Calculated properties

With r2SCAN+rVV10, we obtain for the reaction Cl* → Cl(g) (desorption of a radical) at a surface C atom on (110) surface of diamond covered with hydrogen except at the reaction site (next to an H-covered C atom, in-plane cell area 1.07 nm²) (remark: not checked against measurements) a desorption energy of 3.12 eV.